| compound | space group | case | method | distance between the Ga-N neighbours that the load stretches most (at 16.2% tensile strain) [Å] |
|---|---|---|---|---|
| GaN | P6$_3$mc | ordered alloy with Sc substituting for 1 of 6 Ga atoms, wurtzite, charge-neutral Ga$_5$ScN$_6$ supercell, space group P31m, uniaxial tension along [0001], other stress components relaxed | r²SCAN | 2.550 |